Calculated properties

- As<sub>2</sub>In<sub>5</sub>Sb<sub>3</sub> (R-3m, No. 166): HISS theoretical VBM–CBM gap 0.00 eV [measured: InAs0.4Sb0.6 (alloy, F-43m): optical gap 0.1 eV (298 K, approximate composition of gap minimum; may be raised by Moss-Burstein shift, optical absorption)]
- AlIn<sub>2</sub>MnS<sub>8</sub>Zn<sub>2</sub> (C2/m, No. 12): BLYP (remark: doubtful: it includes the strain energy of another functional's geometry) enthalpy of mixing ΔH<sub>mix</sub> from the R-3m end members Zn<sub>2</sub>In<sub>3</sub>MnS<sub>8</sub> and Zn<sub>2</sub>Al<sub>3</sub>MnS<sub>8</sub> 13.23 meV atom⁻¹
- Cs<sub>2</sub>Li<sub>2</sub>O<sub>4</sub>Si (P-1, No. 2): GGA-PBEsol average volume per atom 15.7 Å³/atom
- SnGe3O8 (C2/m), neutral O interstitial, 36-atom cell, from the pure elements: r2SCAN+D3(BJ)-ATM ΔE<sub>f</sub> 3.27 eV
- Cd<sub>6</sub>Se<sub>3</sub>Te<sub>4</sub>Zn (P1, No. 1), Te<sub>i</sub><sup>×</sup> center, 28 atoms per supercell, pure elements as reference: GGA-PBEsol ΔE<sub>f</sub> 1.77 eV
- Al<sub>3</sub>AuY<sub>4</sub> (P4/mmm, No. 123): TM (remark: doubtful: it includes the strain energy of another functional's geometry) heat of formation -0.50 eV atom⁻¹
- Ga<sub>2</sub>In<sub>5</sub>P<sub>7</sub> (P1, No. 1), Sn<sub>In</sub> center (site 3 of 5), sublattice concentration 1/10: HSE (remark: doubtful: it includes the strain energy of another functional's geometry) ΔE<sub>sub</sub> 1.62 eV
- FeCo3Pt4 (I4/mmm), Ir substituting for Co (next to 4 Co and 8 Pt), 1 in 12: GGA-PBEsol length of lattice vector a 5.335 Å, unit cell dimension c 7.414 Å, average distance from the dopant site to its 12 nearest neighbors 2.676 Å, relative change in mean atomic volume 0.765 %
- AsNb<sub>2</sub>Ta(100) surface (I-4, No. 82), 10.3 Å thin film: HSE (remark: doubtful: it includes the strain energy of another functional's geometry) surface energy 2.33 J/m²
- ZrNiCu4 (F-43m): GGA-PBEsol heat of formation -0.18 eV atom⁻¹
- Al<sub>3</sub>NbRu<sub>6</sub>Ti<sub>2</sub>(10-10) surface (P-3m1, No. 164), 3.7 Å thin film: HSE density of states N(E) averaged over approximately E<sub>F</sub> ± 0.2 eV 0.410 states/eV per atom
- GaAl3PAs3 (P3m1), Sb substituting for P, 1 in 4: DD-RSH-CAM theoretical maximum gap around the Fermi energy 1.969 eV, theoretical occupied-unoccupied gap 1.969 eV